Calculated properties

ωB97X-D3(BJ) gives gaseous TeO3⁻ (doublet, anion of: tellurium trioxide) a zero-point energy of 0.198 eV.
ωB97X-D3(BJ) gives gaseous SbOBr2⁻ (singlet, anion of: dibromooxoantimony) a zero-point energy of 0.105 eV.